Simulation summary

Within PET-OMat-S (machine-learned potential), Ni4Pt4CoFe (P4mm) is found to have a cell volume per atom of 13.0 Å^3/atom.

Pd replacing Au in Au2Ni (I4/mmm) (on 1 of 18 sublattice sites) was studied in r²SCAN, where its energy of substitution equals -0.31 eV.